Calculated properties

We ran ωB97M-V/SMD//B3LYP-D4 on the Zn-O bond-breaking reaction between HF and Zn(OH)(H2O)2-OIn(OH)2(H2O) in water (model cluster for oxides of In, Ga, Zn or Sn, including IGZO and ITO) (3 additional explicit water molecules, 1 M etchant, pathway in which the metal first binds the incoming group) (remark: this method missed its lab check; includes the metal's uptake of water; the metal may hold too few waters; forms with a further bridge, which can be much lower, were left out) and found that its electronic energy of the reactant complex relative to the separated reactants is -88.9 kJ/mol, its electronic energy of the first transition state relative to the separated reactants (Zn-F forms) is -85.3 kJ/mol, its electronic energy of the intermediate relative to the separated reactants (with the bond whole and a new group other than water on the metal) is -108.7 kJ/mol, its electronic energy of the second transition state relative to the separated reactants (Zn-O breaks) is -73.4 kJ/mol and its electronic energy of the product complex relative to the separated reactants is -87.5 kJ/mol.
When aqueous In-As scission with HCl as the etching species (InCl2(H2O)-AsH2 cluster for InAs) (extra explicit H2O: 3, etchant: 1 mol/L, preassociated, pathway: metal binds incoming ligand first) is calculated with ωB97M-V/SMD//B3LYP-D4 (remark: this method missed its lab check; includes the metal's uptake of water; the metal may hold too few waters), the electronic energy of the reactant complex relative to the separated reactants is -46.3 kJ/mol, the electronic energy of the first transition state relative to the separated reactants (In-Cl forms) is -38.7 kJ/mol, the electronic energy of the first intermediate relative to the separated reactants (with the bond whole and a new group other than water on the metal) is -73.4 kJ/mol, the electronic energy of the second transition state relative to the separated reactants (H transfer) is -11.3 kJ/mol, the electronic energy of the second intermediate relative to the separated reactants (with the bond whole and a new group other than water on the metal) is -67.5 kJ/mol and the electronic energy of the product complex relative to the separated reactants is -51.6 kJ/mol.
We ran ωB97M-V/SMD//B3LYP-D4 on the aqueous wet-etch step in which HF breaks the Ge-H bond of GeH(GeH3)2-H (a cluster model for germanium) (3 extra explicit H2O, [etchant] = 1 M, direct route, no adduct) (remark: this method missed its lab check) and found that its electronic energy of the reactant complex relative to the separated reactants is -23.1 kJ/mol, its electronic energy of the transition state relative to the separated reactants (Ge-F forms, Ge-H breaks and 4 H transfers) is 101.1 kJ/mol and its electronic energy of the product complex relative to the separated reactants is -10.8 kJ/mol.
When the aqueous cleavage of the Ge-Ge bond of GeH2(GeH3)-GeH3 (a cluster model of germanium) by NH2O⁻ (3 further explicit waters, etchant at 1 mol/L, direct path with no adduct) is calculated with ωB97M-V/SMD//B3LYP-D4 (remark: this method missed its lab check), the electronic energy of the reactant complex relative to the separated reactants is -25.8 kJ/mol, the electronic energy of the intermediate relative to the separated reactants (with the bond broken and a new group on the center) is 24.1 kJ/mol, the electronic energy of the second transition state relative to the separated reactants (H transfer) is 78.2 kJ/mol and the electronic energy of the product complex relative to the separated reactants is -10.5 kJ/mol.
When boron–fluorine bond rupture by water in [BF3–F]⁻(aq) (neat H₂O, direct path not via an adduct, 3 added explicit H₂O) is calculated with ωB97M-V/SMD//B3LYP-D4 (remark: this method missed its lab check), the electronic energy of the reactant complex relative to the separated reactants is -25.5 kJ/mol, the electronic energy of the transition state relative to the separated reactants (B-O forms and B-F breaks) is 114.0 kJ/mol and the electronic energy of the product complex relative to the separated reactants is 1.0 kJ/mol.
We ran ωB97M-V/SMD//B3LYP-D4 on the aqueous cleavage of the Ge-Ge bond of GeH(SiH3)2-GeH3 (a cluster model of SiGe) by HF (3 further explicit waters, etchant at 1 mol/L, direct path with no adduct) (remark: this method missed its lab check) and found that its electronic energy of the reactant complex relative to the separated reactants is -22.8 kJ/mol, its electronic energy of the transition state relative to the separated reactants (Ge-F forms, Ge-Ge breaks and 4 H transfers) is 128.6 kJ/mol and its electronic energy of the product complex relative to the separated reactants is 0.2 kJ/mol.
We ran ωB97M-V/SMD//B3LYP-D4 on the aqueous oxidation of the Si-Ge bond of SiH-Ge at a corner of a ten-atom cage cut from silicon and capped with H, as on a (111) face, with Si elsewhere (a cluster model of SiGe) by HO2⁻ (3 further explicit waters, etchant at 1 mol/L, multistep oxidation) (remark: this method missed its lab check) and found that its electronic energy of the reactant complex relative to the separated reactants is -27.6 kJ/mol, its electronic energy of the first transition state relative to the separated reactants (Si-O forms) is -23.7 kJ/mol, its electronic energy of the intermediate relative to the separated reactants (adduct) is -52.8 kJ/mol, its electronic energy of the second transition state relative to the separated reactants (Ge-O forms, Si-Ge breaks and O-O breaks) is 6.0 kJ/mol and its electronic energy of the product complex relative to the separated reactants is -445.1 kJ/mol.
When the breaking of the germanium–germanium bond in Ge(GeH3)(SiH3)(OH)-GeH3 (a molecular model of SiGe) by reaction with liquid water (neat H₂O, direct path not via an adduct, 3 added explicit H₂O) is calculated with ωB97M-V/SMD//B3LYP-D4 (remark: this method missed its lab check), the electronic energy of the reactant complex relative to the separated reactants is -35.2 kJ/mol, the electronic energy of the transition state relative to the separated reactants (Ge-O forms, Ge-Ge breaks and H transfer) is 100.5 kJ/mol and the electronic energy of the product complex relative to the separated reactants is -21.6 kJ/mol.
When the aqueous cleavage of the Hf-O bond of Hf(OH)3-OZr(OH)3 (a cluster model of doped or mixed HfO2) by H2O2 (keeping its O-O bond) (3 additional explicit water molecules, 1 M etchant, pathway in which the metal first binds the incoming group) is calculated with ωB97M-V/SMD//B3LYP-D4 (remark: this method missed its lab check; includes the metal's uptake of water; the metal may hold too few waters; forms with a further bridge, which can be much lower, were left out), the electronic energy of the reactant complex relative to the separated reactants is -114.1 kJ/mol, the electronic energy of the first transition state relative to the separated reactants (Hf-O forms) is -105.8 kJ/mol, the electronic energy of the first intermediate relative to the separated reactants (with the bond whole and a new group other than water on the metal) is -136.5 kJ/mol, the electronic energy of the second transition state relative to the separated reactants (H transfer) is -128.9 kJ/mol, the electronic energy of the second intermediate relative to the separated reactants (with the bond whole and a new group other than water on the metal) is -161.5 kJ/mol and the electronic energy of the third transition state relative to the separated reactants (Hf-O forms and 2 H transfers) is -122.0 kJ/mol.
We ran ωB97M-V/SMD//B3LYP-D4 on the aqueous cleavage of the Si-Si bond of Si(AsH2)(SiH3)(OH)-SiH3 (a cluster model of silicon with arsenic) by HF (associative pathway, 3 additional explicit waters, etchant concentration 1 mol/L) (remark: this method missed its lab check) and found that its electronic energy of the reactant complex relative to the separated reactants is -33.2 kJ/mol, its electronic energy of the first transition state relative to the separated reactants (Si-F forms and 2 H transfers) is 0.8 kJ/mol, its electronic energy of the intermediate relative to the separated reactants (adduct) is -13.3 kJ/mol, its electronic energy of the second transition state relative to the separated reactants (Si-Si breaks and 2 H transfers) is 35.3 kJ/mol and its electronic energy of the product complex relative to the separated reactants is -137.5 kJ/mol.
We ran ωB97M-V/SMD//B3LYP-D4 on the hydrolytic cleavage of the Si-Si bond of SiH2(OH)-SiH2F in liquid water (cluster model for Si) (neat H₂O, associative path, 3 added explicit H₂O) (remark: this method missed its lab check) and found that its electronic energy of the reactant complex relative to the separated reactants is -38.8 kJ/mol, its electronic energy of the first transition state relative to the separated reactants (Si-O forms and 2 H transfers) is 29.9 kJ/mol, its electronic energy of the intermediate relative to the separated reactants (adduct) is 25.0 kJ/mol, its electronic energy of the second transition state relative to the separated reactants (Si-Si breaks and 2 H transfers) is 45.3 kJ/mol and its electronic energy of the product complex relative to the separated reactants is -146.5 kJ/mol.
We ran ωB97M-V/SMD//B3LYP-D4 on acidic Si–O hydrolysis (cluster: Si(OH)2F-OSiH3, model for: SiO2, etchant: aq. H3O⁺) (associative pathway, 4 additional explicit waters, etchant concentration 1 mol/L) (remark: this method missed its lab check; probably too high, as the hydronium must stay beside the bond) and found that its electronic energy of the reactant complex relative to the separated reactants is -45.1 kJ/mol, its electronic energy of the first transition state relative to the separated reactants (Si-O forms) is -16.4 kJ/mol, its electronic energy of the first intermediate relative to the separated reactants (adduct) is -30.0 kJ/mol, its electronic energy of the second transition state relative to the separated reactants (H transfer) is -2.5 kJ/mol, its electronic energy of the second intermediate relative to the separated reactants (adduct) is -2.1 kJ/mol and its electronic energy of the third transition state relative to the separated reactants (H transfer) is -4.9 kJ/mol.
When aqueous Si-Si bond oxidation by H2O2 with added HCl in the SiH(SiH3)2-SiH3 cluster used to model silicon (1 mol dm⁻³ preassociated etchant, 3 further water molecules treated explicitly, oxidation in one elementary step) is calculated with ωB97M-V/SMD//B3LYP-D4 (remark: this method missed its lab check), the electronic energy of the reactant complex relative to the separated reactants is -17.6 kJ/mol, the electronic energy of the transition state relative to the separated reactants (2 Si-O bonds form, Si-Si breaks, O-O breaks and H transfer) is 92.5 kJ/mol and the electronic energy of the product complex relative to the separated reactants is -516.6 kJ/mol.
We ran ωB97M-V/SMD//B3LYP-D4 on Ge–Ge bond rupture on OH⁻ attack in aqueous medium (germanium represented by the cluster GeF3–GeH3) (associative pathway, 3 additional explicit waters, etchant concentration 1 mol/L) (remark: this method missed its lab check) and found that its electronic energy of the reactant complex relative to the separated reactants is -26.1 kJ/mol, its electronic energy of the intermediate relative to the separated reactants (adduct) is -137.1 kJ/mol, its electronic energy of the second transition state relative to the separated reactants (Ge-O forms, Ge-Ge breaks and H transfer) is 6.3 kJ/mol and its electronic energy of the product complex relative to the separated reactants is -137.4 kJ/mol.
When the aqueous cleavage of the Si-O bond of Si(OH)3-OH by HO2⁻ (keeping its O-O bond) (associative pathway, 3 additional explicit waters, etchant concentration 1 mol/L) is calculated with ωB97M-V/SMD//B3LYP-D4 (remark: this method missed its lab check), the electronic energy of the reactant complex relative to the separated reactants is -77.9 kJ/mol, the electronic energy of the first transition state relative to the separated reactants (Si-O forms) is -41.1 kJ/mol, the electronic energy of the intermediate relative to the separated reactants (adduct) is -62.6 kJ/mol, the electronic energy of the second transition state relative to the separated reactants (Si-O breaks and H transfer) is -11.0 kJ/mol and the electronic energy of the product complex relative to the separated reactants is -59.2 kJ/mol.
We ran ωB97M-V/SMD//B3LYP-D4 on the aqueous cleavage of the Si-O bond of Si-OH at a corner of the cage Si4O6, whose other corners bear H (a cluster model of SiO2) by F⁻ (associative pathway, 3 additional explicit waters, etchant concentration 1 mol/L) (remark: this method missed its lab check) and found that its electronic energy of the reactant complex relative to the separated reactants is -59.7 kJ/mol, its electronic energy of the first transition state relative to the separated reactants (Si-F forms) is -41.8 kJ/mol, its electronic energy of the first intermediate relative to the separated reactants (adduct) is -81.7 kJ/mol, its electronic energy of the second transition state relative to the separated reactants (Si-O forms) is -58.6 kJ/mol, its electronic energy of the second intermediate relative to the separated reactants (adduct) is -70.7 kJ/mol and its electronic energy of the third transition state relative to the separated reactants (3 H transfers) is -25.6 kJ/mol.
When the reaction of aqueous HF with GeH(SiH3)(OH)-H (a cluster model of SiGe) that breaks the Ge-H bond (associative pathway, 3 additional explicit waters, etchant concentration 1 mol/L) is calculated with ωB97M-V/SMD//B3LYP-D4 (remark: this method missed its lab check), the electronic energy of the reactant complex relative to the separated reactants is -31.2 kJ/mol, the electronic energy of the first transition state relative to the separated reactants (Ge-F forms and 4 H transfers) is 12.9 kJ/mol, the electronic energy of the intermediate relative to the separated reactants (adduct) is -48.6 kJ/mol, the electronic energy of the second transition state relative to the separated reactants (Ge-H breaks and 4 H transfers) is 83.6 kJ/mol and the electronic energy of the product complex relative to the separated reactants is -39.2 kJ/mol.
We ran ωB97M-V/SMD//B3LYP-D4 on the Si-O bond-breaking step in wet etching of a silylated oxide or low-k film by aqueous HF2⁻ (cluster model Si(CH3)3-OSi(OH)3) (associative pathway, 3 additional explicit waters, etchant concentration 1 mol/L) (remark: this method missed its lab check) and found that its electronic energy of the reactant complex relative to the separated reactants is -55.6 kJ/mol, its electronic energy of the first transition state relative to the separated reactants (Si-F forms and 2 H transfers) is 12.0 kJ/mol, its electronic energy of the intermediate relative to the separated reactants (adduct) is 13.7 kJ/mol, its electronic energy of the second transition state relative to the separated reactants (Si-O breaks and H transfer) is 9.0 kJ/mol and its electronic energy of the product complex relative to the separated reactants is -53.5 kJ/mol.
When the cleavage of the In–N bond by aqueous OH⁻ in the In(OH)F(H2O)-NHIn(OH)2(H2O) cluster model of InN (3 more waters included explicitly, 1 mol dm⁻³ etchant, proceeds by hydrolysis) is calculated with ωB97M-V/SMD//B3LYP-D4 (remark: this method missed its lab check; includes the metal's uptake of water; the metal may hold too few waters; forms with a further bridge, which can be much lower, were left out), the electronic energy of the reactant complex relative to the separated reactants is -149.9 kJ/mol, the electronic energy of the transition state relative to the separated reactants (In-N breaks) is -84.2 kJ/mol and the electronic energy of the product complex relative to the separated reactants is -128.6 kJ/mol.
When the breaking of the Si-N bond by HF2⁻(aq) in SiN_x modeled as the cluster SiF3-NH2 (associative pathway, 3 additional explicit waters, etchant concentration 1 mol/L) is calculated with ωB97M-V/SMD//B3LYP-D4 (remark: this method missed its lab check), the electronic energy of the reactant complex relative to the separated reactants is -29.1 kJ/mol, the electronic energy of the first intermediate relative to the separated reactants (adduct) is -89.6 kJ/mol, the electronic energy of the second transition state relative to the separated reactants (2 H transfers) is -72.7 kJ/mol, the electronic energy of the second intermediate relative to the separated reactants (adduct) is -110.7 kJ/mol, the electronic energy of the third transition state relative to the separated reactants (Si-O forms) is -105.9 kJ/mol and the electronic energy of the third intermediate relative to the separated reactants (adduct) is -156.1 kJ/mol.
We ran ωB97M-V/SMD//B3LYP-D4 on the aqueous cleavage of the Si-N bond of Si(NH2)3-NH2 (a cluster model of silicon nitride) by NH2O⁻ (3 further explicit waters, etchant at 1 mol/L, associative path) (remark: this method missed its lab check) and found that its electronic energy of the reactant complex relative to the separated reactants is -37.3 kJ/mol, its electronic energy of the first transition state relative to the separated reactants (Si-O forms) is -10.2 kJ/mol, its electronic energy of the first intermediate relative to the separated reactants (adduct) is -35.0 kJ/mol, its electronic energy of the second transition state relative to the separated reactants (H transfer) is -28.1 kJ/mol, its electronic energy of the second intermediate relative to the separated reactants (adduct) is -49.3 kJ/mol and its electronic energy of the third transition state relative to the separated reactants (Si-N breaks) is -26.1 kJ/mol.
When the aqueous cleavage of the Ga-N bond of Ga(OH)2(H2O)-NHGa(OH)2(H2O) (a cluster model of GaN) by NH2OH (by its O) (3 additional explicit water molecules, 1 M etchant, pathway in which the metal first binds the incoming group) is calculated with ωB97M-V/SMD//B3LYP-D4 (remark: this method missed its lab check; includes the metal's uptake of water; the metal may hold too few waters; forms with a further bridge, which can be much lower, were left out), the electronic energy of the reactant complex relative to the separated reactants is -89.2 kJ/mol, the electronic energy of the first transition state relative to the separated reactants (Ga-O forms) is -52.0 kJ/mol, the electronic energy of the intermediate relative to the separated reactants (with the bond whole and a new group other than water on the metal) is -90.2 kJ/mol, the electronic energy of the second transition state relative to the separated reactants (Ga-N breaks) is -28.2 kJ/mol and the electronic energy of the product complex relative to the separated reactants is -97.3 kJ/mol.
We ran ωB97M-V/SMD//B3LYP-D4 on the aqueous cleavage of the Si-N bond of SiF2-NH in the ring SiF2NH(SiH2NH)2 (a cluster model of silicon nitride) by acid hydrolysis with H3O⁺ (3 further explicit waters, etchant at 1 mol/L, associative path) (remark: this method missed its lab check) and found that its electronic energy of the reactant complex relative to the separated reactants is -29.2 kJ/mol, its electronic energy of the first transition state relative to the separated reactants (Si-O forms) is -16.8 kJ/mol, its electronic energy of the first intermediate relative to the separated reactants (adduct) is -32.8 kJ/mol, its electronic energy of the second transition state relative to the separated reactants (H transfer) is -28.9 kJ/mol, its electronic energy of the second intermediate relative to the separated reactants (adduct) is -45.9 kJ/mol and its electronic energy of the third transition state relative to the separated reactants (2 H transfers) is -18.6 kJ/mol.
We ran ωB97M-V/SMD//B3LYP-D4 on the aqueous oxidation of the Si-Ge bond of SiH3-GeH3 (a cluster model of SiGe) by HO2⁻ (3 further explicit waters, etchant at 1 mol/L, multistep oxidation) (remark: this method missed its lab check) and found that its electronic energy of the reactant complex relative to the separated reactants is -19.3 kJ/mol, its electronic energy of the first transition state relative to the separated reactants (Si-O forms) is -21.3 kJ/mol, its electronic energy of the intermediate relative to the separated reactants (adduct) is -37.2 kJ/mol, its electronic energy of the second transition state relative to the separated reactants (Ge-O forms, Si-Ge breaks and O-O breaks) is -2.6 kJ/mol and its electronic energy of the product complex relative to the separated reactants is -476.7 kJ/mol.